GaZnIrCa (C2/m, monoclinic) by DFT-r2SCAN → permittivity at 633 nm (ε1) -2.9, permittivity at 633 nm (ε2) 16
Ba2CaPd4Ge3 (P-4m2) by DFT-r2SCAN → permittivity at 633 nm (ε1) -4.6, permittivity at 633 nm (ε2) 9.2
La5SbSe4 (Immm) by r²SCAN+rVV10 → permittivity at 633 nm (ε1) 2.2, permittivity at 633 nm (ε2) 3.4
AgSrTe2Se4 (I-42m, tetragonal) by r²SCAN+rVV10 → permittivity at 633 nm (ε1) -6.9, permittivity at 633 nm (ε2) 11